DFT results

With r2SCAN meta-GGA, we obtain for TaFe2Rh (F-43m) a formation enthalpy of -0.16 eV per atom.
Calculations on CuFeS2 (I-42d) with r2SCAN meta-GGA yield a formation enthalpy of -0.54 eV per atom. Experimentally, it has a formation enthalpy of -186 kJ/mol (chalcopyrite, 298 K).
With DFT (PBEsol), we obtain for VMnAu (P4/nmm) a formation enthalpy of -0.01 eV per atom.
Calculations on Mn$_{4}$SiO$_{10}$ (P4$_{2}$/mnm, #136) with r2SCAN+U yield a G of 141 GPa and a tensile modulus of 358 GPa.
Calculations on orthorhombic TeF$_{6}$ with r2SCAN+rVV10 yield a G of 9 GPa and a tensile modulus of 23 GPa.
Calculations on CaBi$_{2}$SnO$_{8}$ (P2, #3) with HSE06 hybrid DFT yield a theoretical smallest direct gap of 1.60 eV.
Calculations on the (103) surface of LaMnCuGe2 (I-4m2) with r2SCAN meta-GGA yield a surface formation energy of 0.96 J/m2.
Calculations on Sr$_{3}$ScInSb$_{4}$ (Pnnm, #58) with PET-MAD, harmonic, on a structure that the potential relaxed and DFT didn't yield a lowest zone-center optical phonon frequency (MLIP, imaginary shown as negative) of 22 cm^-1, a ML-potential frequency of the top Gamma-point phonon excluding the LO shift of 216 cm^-1, a lowest phonon frequency at cell-doubling wavevectors from a machine-learning potential (negative if imaginary) of 13 cm^-1, a wavenumber of the largest imaginary mode from a machine-learned force field (written as negative, 0 if absent) of 0 cm^-1, a highest phonon frequency from a machine-learned interatomic potential of 216 cm^-1 and an average vibrational frequency calculated with a machine-learned force field of 110 cm^-1.
Calculations on Co$_{6}$Ni$_{4}$Pd$_{3}$Cu$_{11}$ (P4mm, #99) with r2SCAN meta-GGA yield a theoretical energy gap of 0.00 eV.
Calculations on AgZn$_{2}$InS$_{4}$ (I$\bar{4}$2m, #121) with AFQMC on cohesion (against r2SCAN) yield an AFQMC correction to E$_{coh}$ of 0.06 eV per atom.
Calculations on MgSnSb$_{2}$ (Pna2$_{1}$, #33) with r2SCAN+rVV10 yield a ρ of 4.67 g/cm³, an energy above the convex hull of competing phases of 29 meV atom⁻¹ and a cohesive energy of 2.88 eV per atom.
Calculations on SrPbYTaO$_{6}$ (P4$_{2}$/n, #86) with r2SCAN meta-GGA yield a ρ of 7.68 g/cm³ and a cohesive energy of 6.39 eV per atom.
With r2SCAN+U+rVV10, we obtain for NiZrSnO$_{6}$ (P321, #150) a magnetization M of 0.00 μB/atom.
Calculations on SF$_{2}$ (P4$_{2}$/mnm, #136) with r2SCAN+rVV10 yield a formation enthalpy of -0.60 eV per atom.
Calculations on In2HfGeTe6 (P-3m1) with r2SCAN+rVV10 yield a formation enthalpy of -0.45 eV per atom.
With r2SCAN+U, we obtain for NaLi$_{2}$Ni(CO$_{3}$)(PO$_{4}$) (P2$_{1}$, #4) a magnetization M of 0.00 μB/atom.